a-InGaZnO4 with each replaced O exchanged for 2 F, 3.4 per nm², starting from the bare surface, recoil ejection of GaF from the surface, kick along the outward normal to the group GaF as a whole with ligands that it shared with its neighbours, which has 2 Ga-O, 2 Ga-F and 1 F-Zn bonds to the surface and whose Ga lies 1.52 Å below the highest atom, 1.16 nm² cell at 0 K, one trajectory after a recoil of 14.89 eV, the departing fragment being the kicked atoms with any ligands that hung on them, less any that have broken away; r2SCAN molecular dynamics (remark: a learned potential made the glass); force pulling the departing fragment back (at 9.38 fs) 7.09 eV/Å; force pulling the departing fragment back (at 20.16 fs) 5.15 eV/Å; force pulling the departing fragment back (at 32.39 fs) 3.93 eV/Å; force pulling the departing fragment back (at 45.83 fs) 3.94 eV/Å; force pulling the departing fragment back (at 61.88 fs) 4.42 eV/Å; force pulling the departing fragment back (at 83.93 fs) 3.72 eV/Å
initially clean Mo(110) surface with H at a coverage of 7.2 × 10¹⁴ cm⁻², recoil ejection of MoH from the surface, MoH kicked as a unit along the outward surface normal, shared ligands included, 10 Mo-Mo, 1 Mo-H and 2 H-Mo surface bonds, Mo 1.11 Å below the topmost atom, 0.84 nm² supercell, T = 0 K, one 8.089 eV recoil trajectory, fragment taken as the kicked atoms with whatever ligands clung to them, less any lost; r2SCAN molecular dynamics; force pulling the departing fragment back (at 13.99 fs) 3.02 eV/Å; force pulling the departing fragment back (at 27.19 fs) 2.18 eV/Å; force pulling the departing fragment back (at 42.59 fs) 2.69 eV/Å; force pulling the departing fragment back (at 60.13 fs) 2.75 eV/Å; force pulling the departing fragment back (at 82.13 fs) 1.63 eV/Å; force pulling the departing fragment back (at 110.73 fs) 1.34 eV/Å
O-dosed single-layer MoS2, 11.5 O per nm², recoil ejection of SO2 from the surface, one trajectory at 0 K in a 1.40 nm² cell, SO2 recoiling as a unit along the outward normal with 2.747 eV, with 2 S-O bonds to the surface and S 3.55 Å under the highest atom, departing fragment: kicked atoms with clinging ligands, less any broken away; r2SCAN molecular dynamics (remark: may be off, as the trajectory didn't conserve energy well); force pulling the departing fragment back (at 20.04 fs) 3.04 eV/Å; force pulling the departing fragment back (at 50.04 fs) 1.13 eV/Å; force pulling the departing fragment back (at 98.04 fs) 0.87 eV/Å; force pulling the departing fragment back (at 161.04 fs) 0.92 eV/Å; force pulling the departing fragment back (at 227.04 fs) 0.88 eV/Å; force pulling the departing fragment back (at 302.03 fs) 0.58 eV/Å
aminated monoclinic HfO2(001), with 3.8 bridging NH2 and 3.8 bridging OH per nm², recoil ejection of Hf(NH2) from the surface, kick along the outward normal to the group Hf(NH2) as a whole with ligands that it shared with its neighbours, which has 5 Hf-O and 1 N-Hf bonds to the surface and whose Hf lies 2.15 Å below the highest atom, 1.06 nm² cell at 0 K, one trajectory after a recoil of 14.65 eV, the departing fragment being the kicked atoms with any ligands that hung on them, less any that have broken away; r2SCAN molecular dynamics (remark: may be off, as the trajectory didn't conserve energy well); force pulling the departing fragment back (at 176.8 fs) -1.22 eV/Å; force pulling the departing fragment back (at 222.08 fs) -0.05 eV/Å; force pulling the departing fragment back (at 273.07 fs) 1.10 eV/Å; force pulling the departing fragment back (at 337.57 fs) 0.00 eV/Å; force pulling the departing fragment back (at 406.41 fs) -0.86 eV/Å
initially clean Cu(111) surface with N at a coverage of 4.6 × 10¹⁴ cm⁻², recoil ejection of CuN from the surface, CuN kicked as a unit along the outward surface normal, shared ligands included, 8 Cu-Cu, 1 Cu-N and 3 N-Cu surface bonds, Cu 0.27 Å below the topmost atom, 0.66 nm² supercell, T = 0 K, one 8.228 eV recoil trajectory, fragment taken as the kicked atoms with whatever ligands clung to them, less any lost; r2SCAN molecular dynamics; force pulling the departing fragment back (at 12.98 fs) 3.18 eV/Å; force pulling the departing fragment back (at 25.29 fs) 4.43 eV/Å; force pulling the departing fragment back (at 40.85 fs) 4.32 eV/Å; force pulling the departing fragment back (at 61.94 fs) 1.02 eV/Å; force pulling the departing fragment back (at 87.2 fs) 1.21 eV/Å; force pulling the departing fragment back (at 118.08 fs) 0.26 eV/Å